MgGeSbAs (space group I2₁2₁2₁) by HSE06 => formation energy -0.22 eV/atom
MnP-type ZrTe by r2SCAN => formation energy -1.02 eV/atom
ordered Ge₀.₅Si₀.₅C (space group Ama2) by HSE06 (remark: doubtful: it includes the strain energy of another functional's geometry) => formation energy 0.93 eV/atom
YAlO3 (space group Pnma) by HSE06 => formation energy -3.53 eV/atom [observed: formation enthalpy = -1813.4 kJ/mol (perovskite, 298 K)]
Zn₄HgS₃Se₂ (space group Imm2) by HSE06 => formation energy -0.78 eV/atom
Ga₃Zn₄Ti₄Zr₄Si (space group I222) by PBEsol => formation energy -0.42 eV/atom
Sn₂Mg₆O (space group P-3m1) by SevenNet-l3i5 (machine-learned potential) => formation energy -0.65 eV/atom
MgZr3Ir2NiGa2 (space group Amm2) by PBEsol => formation energy -0.70 eV/atom
Ga₄Ag₄Se₇S (space group P1) by r2SCAN => formation energy -0.55 eV/atom
PbCaBa (space group P4/nmm) by SevenNet-0 (machine-learned potential) (remark: doubtful: it relaxed to a cell whose proportions differ from the given one's by over 8%) => formation energy -0.62 eV/atom
RuTiO₃ (space group P2₁/m) by r2SCAN => formation energy -2.07 eV/atom
Li₃Cu₂Au₄ (space group C2/m) by PBEsol => formation energy -0.31 eV/atom